Computed values

Compound & Space group & System & Theory & Remark & Result \\
\hline
monoclinic Ca₂Cu₂Ga & C2/c, monoclinic & - & r2SCAN+D3(BJ) & - & density of states within about 0.2 eV of the Fermi level 0.535 states/eV per atom \\
Hf2ZrW3C6 & C2/m & neutral Zr-on-Hf antisite, 24-atom cell, from the pure elements & PET-OMat-S (machine-learned potential) & - & defect formation energy 0.1 eV \\
rhombohedral Sr₂CuSi & R3m, rhombohedral & neutral H in an interstitial position (Hᵢ), 28-atom cell, from the pure elements & optB88-vdW & doubtful: it includes the strain energy of another functional's geometry & defect formation energy -0.7 eV \\
tetragonal MgRu₂Al₃ & P4/mmm, tetragonal & substitutional Pb on the Mg site (PbMg), 1 in 9 & r2SCAN+rVV10 & - & density of states within about 0.4 eV of the Fermi level 0.234 states/eV per atom \\
Ag2ZnIn & I4/mmm & - & r2SCAN+SOC & - & density of states within about 0.2 eV of the Fermi level 0.267 states/eV per atom; mean Fermi velocity 11.51 10⁵ m/s \\
triclinic Cd₅Hg₂Se₇ & P1, triclinic & neutral Cd vacancy (VCd) (site 2 of 5), 28-atom cell, from the pure elements & r2SCAN+D4 & - & defect formation energy 3.6 eV \\
InGa₃Se₃S & - & neutral Ga on the In site (GaIn) in a sheet, 32-atom cell & BLYP & - & ionization potential 5.6 eV \\
rhombohedral MgPbF₆(11-20) slab & R-3, rhombohedral & 13.3 Å film & r2SCAN & - & mean distance to the nearest neighbour 1.991 Å; distance between the film's outermost nuclei 12.71 Å; shortest distance between two atoms 1.915 Å \\
monoclinic InNbO₄ & P2/c, monoclinic & substitutional Bi on the Nb site (BiNb), 1 in 4 & optB88-vdW & doubtful: it includes the strain energy of another functional's geometry & substitution energy 7.3 eV \\
cubic Y₂Sc₆O & Fm-3m, cubic & substitutional F on the O site (FO), 1 in 4 & HSE06 & doubtful: it includes the strain energy of another functional's geometry & substitution energy 1.0 eV \\
trigonal Cs₂SnCl₆(10-10) slab & P-3m1, trigonal & 12.5 Å film & r2SCAN+SOC & - & ionization potential 6.6 eV \\
sulphotsumoite (Bi₃Te₂S) & - & substitutional Co on the Bi site (CoBi) (next to 6 Te), 1 in 18 & WC & - & theoretical gap between filled and empty levels 0.000 eV \\
TiAuAl & F-43m & - & PBEsol & - & Poisson's ratio (Hill average) 0.305; longitudinal speed of sound in a polycrystal 5.037 km/s; transverse speed of sound in a polycrystal 2.666 km/s; elastic Debye temperature 336.3 K \\
rhombohedral MgCo₄Ga₃(11-20) slab & R-3m, rhombohedral & 8.1 Å film & PBEsol & - & density of states within about 0.2 eV of the Fermi level 1.194 states/eV per atom \\
monoclinic In₅Al₂NP₆ & Cm, monoclinic & - & WC & doubtful: it includes the strain energy of another functional's geometry & energy of formation -0.2 eV per atom \\
orthorhombic SnReS₄ & Pmma, orthorhombic & atomically thin sheet, 2 layers & r2SCAN+rVV10 & - & density of states within about 0.2 eV of the Fermi level 0.389 states/eV per atom \\